Simulation summary

* Ge2SSe in P21/m, monoclinic: GLLB-SC m_e* 0.28 mₑ
* LiYGa4 in P-6m2, hexagonal, (11-20)-oriented surface, 8.7 Å thin film: PBEsol work function Φ 4.26 eV
* HfZr3 in P-6m2, neutral Zr vacancy (next to 12 Zr), 36-atom cell, Zr-rich: PET-OMat-S (machine-learned potential) energy of formation 2.24 eV
* MgZnSSe in P3m1, trigonal, (11-20)-oriented surface, 4.1 Å thin film: RPBE electron affinity 3.06 eV
* Ta2Nb3N5 in P-6m2, hexagonal, neutral N vacancy (site 1 of 3), 40-atom host supercell: PBE N(E) within ~0.4 eV of E_F 0.206 states/eV per atom
* MgZn3O4 in Pm: PBEsol atomic volume 11.9 Å³/atom
* MgGdGa in P-62m: r²SCAN largest atomic spin magnetic moment 7.087 Bohr magnetons
* monoclinic tantalum ditelluride in C2/m, monoclinic, freestanding sheet, 1-layer: PET-MAD-S 1.6 (machine-learned potential) (remark: doubtful: it includes the strain energy of another functional's geometry) E_f -0.40 eV atom⁻¹